DFT results

r²SCAN gives NiHfSc (space group Pnma) a unscreened plasma energy of free electrons of 2.36 eV, a least unscreened plasma energy over polarisations of 2.09 eV, a lowest plasmon of 14.79 eV, a sunlight absorbed by an opaque piece of 49 %, a daylight through a 10 nm film of 28 % and a width of hyperbolic range of 0.00 eV.
r²SCAN predicts that NbPd14Ag (space group P4/mmm) has a unscreened plasma energy of free electrons of 4.08 eV, a least unscreened plasma energy over polarisations of 3.55 eV, a lowest plasmon of 8.11 eV, a plasmonic quality −ε1/ε2 at 633 nm of 0.53, a sunlight absorbed by an opaque piece of 29 % and a daylight through a 10 nm film of 18 %.
r²SCAN predicts that Al$_3$CuLa$_3$ (space group C2/m) has a unscreened plasma energy of free electrons of 2.49 eV, a least unscreened plasma energy over polarisations of 2.11 eV, a lowest plasmon of 12.14 eV, a plasmonic quality −ε1/ε2 at 633 nm of 0.11, a sunlight absorbed by an opaque piece of 39 % and a daylight through a 10 nm film of 20 %.
r2SCAN+rVV10 predicts that CuGe$_2$Te$_4$ (space group P-42m) has a unscreened plasma energy of free electrons of 3.26 eV, a lowest plasmon of 0.81 eV, a width of clear window above plasmon of 0.00 eV, a sunlight absorbed by an opaque piece of 61 %, a daylight through a 10 nm film of 38 % and a width of hyperbolic range of 0.00 eV.
r²SCAN predicts that Ca2NiRuSn4 (space group Amm2) has a unscreened plasma energy of free electrons of 3.62 eV, a least unscreened plasma energy over polarisations of 3.07 eV, a lowest plasmon of 14.65 eV, a sunlight absorbed by an opaque piece of 46 %, a daylight through a 10 nm film of 28 % and a width of hyperbolic range of 0.00 eV.
r²SCAN predicts that AuPt$_2$MgO$_6$ (space group Cmmm) has a unscreened plasma energy of free electrons of 2.33 eV, a least unscreened plasma energy over polarisations of 1.21 eV, a lowest plasmon of 1.12 eV, a width of clear window above plasmon of 1.12 eV, a sunlight absorbed by an opaque piece of 73 % and a daylight through a 10 nm film of 71 %.
r²SCAN gives RhMo$_3$V$_4$ (space group Pmmm) a unscreened plasma energy of free electrons of 4.93 eV, a least unscreened plasma energy over polarisations of 4.72 eV, a lowest plasmon of 11.05 eV, a plasmonic quality −ε1/ε2 at 633 nm of 0.27, a sunlight absorbed by an opaque piece of 32 % and a daylight through a 10 nm film of 16 %.
r²SCAN gives Y2PdCu3 (space group Pmm2) a unscreened plasma energy of free electrons of 4.88 eV, a least unscreened plasma energy over polarisations of 3.95 eV, a lowest plasmon of 11.99 eV, a plasmonic quality −ε1/ε2 at 633 nm of 1.1, a sunlight absorbed by an opaque piece of 34 % and a daylight through a 10 nm film of 42 %.
r²SCAN predicts that SnIn$_3$Pd$_{12}$ (space group P4/mmm) has a unscreened plasma energy of free electrons of 4.27 eV, a least unscreened plasma energy over polarisations of 3.93 eV, a plasmonic quality −ε1/ε2 at 633 nm of 0.45, a sunlight absorbed by an opaque piece of 37 %, a daylight through a 10 nm film of 19 % and a width of hyperbolic range of 0.00 eV.
r²SCAN predicts that Zr$_4$CO (space group Pnc2) has a unscreened plasma energy of free electrons of 2.22 eV, a least unscreened plasma energy over polarisations of 1.91 eV, a lowest plasmon of 16.58 eV, a sunlight absorbed by an opaque piece of 48 %, a daylight through a 10 nm film of 30 % and a width of hyperbolic range of 0.00 eV.
r²SCAN predicts that Sn$_5$PtCa$_3$ (space group P-62m) has a unscreened plasma energy of free electrons of 4.18 eV, a least unscreened plasma energy over polarisations of 3.47 eV, a lowest plasmon of 12.71 eV, a plasmonic quality −ε1/ε2 at 633 nm of 0.22, a sunlight absorbed by an opaque piece of 41 % and a daylight through a 10 nm film of 22 %.
r²SCAN gives YbPdAl (space group Pnma) a unscreened plasma energy of free electrons of 3.25 eV, a least unscreened plasma energy over polarisations of 1.90 eV, a lowest plasmon of 14.29 eV, a plasmonic quality −ε1/ε2 at 633 nm of 0.23, a sunlight absorbed by an opaque piece of 35 % and a daylight through a 10 nm film of 26 %.
r²SCAN predicts that CaIn5Al (space group P4/mmm) has a unscreened plasma energy of free electrons of 6.77 eV, a least unscreened plasma energy over polarisations of 6.59 eV, a lowest plasmon of 11.52 eV, a plasmonic quality −ε1/ε2 at 633 nm of 1.4, a sunlight absorbed by an opaque piece of 21 % and a daylight through a 10 nm film of 23 %.
r²SCAN gives CeCm$_4$N$_5$ (space group R-3m) a unscreened plasma energy of free electrons of 2.00 eV, a least unscreened plasma energy over polarisations of 1.09 eV, a lowest plasmon of 14.97 eV, a sunlight absorbed by an opaque piece of 67 %, a daylight through a 10 nm film of 52 % and a width of hyperbolic range of 0.00 eV.
r²SCAN gives Pd$_6$FeTe (space group P4/mmm) a unscreened plasma energy of free electrons of 3.41 eV, a least unscreened plasma energy over polarisations of 3.08 eV, a plasmonic quality −ε1/ε2 at 633 nm of 0.25, a sunlight absorbed by an opaque piece of 36 %, a daylight through a 10 nm film of 17 % and a width of hyperbolic range of 0.00 eV.
r²SCAN predicts that In$_4$Pd$_2$YSr (space group Amm2) has a unscreened plasma energy of free electrons of 3.94 eV, a least unscreened plasma energy over polarisations of 3.74 eV, a lowest plasmon of 11.81 eV, a plasmonic quality −ε1/ε2 at 633 nm of 0.08, a sunlight absorbed by an opaque piece of 41 % and a daylight through a 10 nm film of 25 %.